Computed values

amorphous 1:3:2 indium-gallium-zinc oxide, nearest metal to an H on metal at interstitial H (charge -1)
functional: HSE06 ΔSCF on r2SCAN geometries
remark: not checked against measurements; a learned potential made the glass; some sites aren't minima in HSE06; some sites include a lasting rearrangement of the glass; most sites probably have a lower form
1σ scatter in ΔE_B(Zn 2p) over 14 sites where the atom is Zn: 0.23 eV